Calculations on ordered MgZr0.5Ti0.5N2 in P2/m, monoclinic with DFT-PBEsol yield a directionally averaged hole effective mass (harmonic mean) of 0.441 m0, an isotropic shear modulus μ (Hill approximation) of 145.6 GPa, an E_Hill of 350.8 GPa, a Poisson's ratio ν_H in the Hill approximation of 0.205, a v_L (polycrystal) of 9.032 km s⁻¹ and an isotropic aggregate V_S of 5.502 km s⁻¹.

Calculations on Cs3NbSeTe3 in R3m, rhombohedral with DFT (r2SCAN) yield a directionally averaged hole effective mass (harmonic mean) of 1.212 m0.

Calculations on Rb5NaSOTe in P4mm, tetragonal with DFT-PBEsol (remark: doubtful) yield a directionally averaged hole effective mass (harmonic mean) of 1.898 m0.

Calculations on CsK2Br3 in P-3m1, trigonal with DFT (LDA) yield a directionally averaged hole effective mass (harmonic mean) of 1.418 m0.